| crystal | space group | theory | result |
|---|---|---|---|
| Ta2NbAlB8 | P6/mmm | DFT-r2SCAN | unsigned quadrupole coupling constant (QCC) of Nb 44.5 MHz; highest nuclear quadrupole resonance frequency of niobium 7.41 MHz; EFG Vzz (Al) 0.89 ×10²¹ V/m²; η of the EFG at Al 0.00; unsigned quadrupole coupling constant (QCC) of Al 3.15 MHz; highest nuclear quadrupole resonance frequency of aluminum 0.944 MHz |
| monoclinic LiAlAs2O7 | C2 | DFT-r2SCAN | unsigned quadrupole coupling constant (QCC) of Al 1.99 MHz; highest nuclear quadrupole resonance frequency of aluminum 0.595 MHz; EFG Vzz (As) 12.0 ×10²¹ V/m²; η of the EFG at As 0.15; unsigned quadrupole coupling constant (QCC) of As 90.0 MHz; highest nuclear quadrupole resonance frequency of arsenic 45.2 MHz |
| tetragonal HfCuAl5 | P4/mmm | DFT-r2SCAN | unsigned quadrupole coupling constant (QCC) of Cu 10.7 MHz; highest nuclear quadrupole resonance frequency of copper 5.33 MHz |
| monoclinic KBeP | C2/m | DFT-r2SCAN | unsigned quadrupole coupling constant (QCC) of Be 1.15 MHz; highest nuclear quadrupole resonance frequency of beryllium 0.582 MHz; EFG Vzz (P) 2.34 ×10²¹ V/m²; η of the EFG at P 0.11 |
| trigonal ScInTeO6 | P312 | DFT-r2SCAN | unsigned quadrupole coupling constant (QCC) of O 6.67 MHz; highest nuclear quadrupole resonance frequency of oxygen 1.80 MHz |
| rhombohedral RbNa2Ag3As2 | R-3m | r²SCAN+rVV10 | unsigned quadrupole coupling constant (QCC) of Na 0.489 MHz; highest nuclear quadrupole resonance frequency of sodium 0.245 MHz; EFG Vzz (Ag) -17.3 ×10²¹ V/m²; η of the EFG at Ag 0.06; EFG Vzz (As) 3.62 ×10²¹ V/m²; η of the EFG at As 0.00 |
| rhombohedral GdNi12B6 | R-3m | DFT-r2SCAN | unsigned quadrupole coupling constant (QCC) of B 0.581 MHz; highest nuclear quadrupole resonance frequency of boron 0.300 MHz |
| rhombohedral FeRh2Cu2 | R-3m | DFT-r2SCAN | unsigned quadrupole coupling constant (QCC) of Cu 10.5 MHz; highest nuclear quadrupole resonance frequency of copper 5.24 MHz |
| orthorhombic Sr2MgNi2 | Immm | DFT-r2SCAN | unsigned quadrupole coupling constant (QCC) of Mg 8.47 MHz; highest nuclear quadrupole resonance frequency of magnesium 2.45 MHz; EFG Vzz (Ni) -0.56 ×10²¹ V/m²; η of the EFG at Ni 0.73; unsigned quadrupole coupling constant (QCC) of Ni 2.20 MHz; highest nuclear quadrupole resonance frequency of nickel 1.19 MHz |
| orthorhombic Mg3Ga2Al2 | Immm | DFT-r2SCAN | unsigned quadrupole coupling constant (QCC) of Al 4.92 MHz; highest nuclear quadrupole resonance frequency of aluminum 1.43 MHz |
| langasite-type Sr3Ga3NbSi2O14 | - | DFT-r2SCAN | unsigned quadrupole coupling constant (QCC) of Ga 25.0 MHz; highest nuclear quadrupole resonance frequency of gallium 12.5 MHz; EFG Vzz (Nb) -4.70 ×10²¹ V/m²; η of the EFG at Nb 0.00; unsigned quadrupole coupling constant (QCC) of Nb 36.4 MHz; highest nuclear quadrupole resonance frequency of niobium 6.06 MHz |
| tetragonal Sc2ZrRu3 | P4/mmm | DFT-r2SCAN | unsigned quadrupole coupling constant (QCC) of Zr 2.14 MHz; highest nuclear quadrupole resonance frequency of zirconium 0.641 MHz |
| tetragonal Pd5Zn2Al | I4/mmm | DFT-r2SCAN | unsigned quadrupole coupling constant (QCC) of Al 1.20 MHz; highest nuclear quadrupole resonance frequency of aluminum 0.361 MHz |
| tetragonal Pd2TaIn | P4/mmm | DFT-r2SCAN | unsigned quadrupole coupling constant (QCC) of Ta 128 MHz; highest nuclear quadrupole resonance frequency of tantalum 27.4 MHz; EFG Vzz (In) -2.16 ×10²¹ V/m²; η of the EFG at In 0.00; unsigned quadrupole coupling constant (QCC) of In 40.3 MHz; highest nuclear quadrupole resonance frequency of indium 6.71 MHz |
| trigonal NaCaBiCl6 | P-31c | r²SCAN+rVV10 | unsigned quadrupole coupling constant (QCC) of Ca 0.614 MHz; highest nuclear quadrupole resonance frequency of calcium 0.132 MHz; EFG Vzz (Bi) 3.76 ×10²¹ V/m²; η of the EFG at Bi 0.00; unsigned quadrupole coupling constant (QCC) of Bi 38.4 MHz; highest nuclear quadrupole resonance frequency of bismuth 6.40 MHz |
| Ba2MgPt4Ga3 | P-4m2 | DFT-r2SCAN | unsigned quadrupole coupling constant (QCC) of Mg 4.09 MHz; highest nuclear quadrupole resonance frequency of magnesium 1.23 MHz |